First-principles data

| compound | space group | method | result |
|---|---|---|---|
| ScNiRhGa4 | P4/mmm | r²SCAN | energy above competing phases 22 meV/atom; states at Fermi level 0.25 per eV per atom |
| HfTiAl | P63/mmc | r²SCAN | energy above competing phases 20 meV/atom |
| Fe2(AsO4)(PO4) | C2 | r²SCAN+U | energy above competing phases 36 meV/atom |
| BaZn(CO3)2 | P6_3/m | r²SCAN | energy above competing phases 25 meV/atom |
| Sc3Al6Si2 | C2/m | GGA-PBE | energy above competing phases 21 meV/atom |
| Li2Mo3N2S4 | Cm | r²SCAN+rVV10 | energy above competing phases 49 meV/atom |
| NiCoOF3 | Pmn21 | r²SCAN+U | energy above competing phases 42 meV/atom |
| Na(HF)2F·H2O | C2221 | r²SCAN+rVV10 | energy above competing phases 37 meV/atom |
| LaOSe | I4/mmm | GGA-PBE | energy above competing phases 52 meV/atom |
| Li3AlS3 | P1 | r²SCAN+rVV10 | energy above competing phases 27 meV/atom |
| Pb2CoVO5 | Pnma | r²SCAN+U | energy above competing phases 98 meV/atom |
| HB3O5 | P2_1 | GGA-PBE | energy above competing phases 128 meV/atom; cohesive energy 6.10 eV/atom |
| CdNiF5 | C2/c | r²SCAN+U | energy above competing phases 26 meV/atom |
| Y2CrO5 | Pnma | r²SCAN+U | energy above competing phases 17 meV/atom |
| Li2Hg2O2BrCl | Pmma | GGA-PBE | energy above competing phases -5 meV/atom |
| KAuF4 | Cc | r²SCAN | energy above competing phases 49 meV/atom |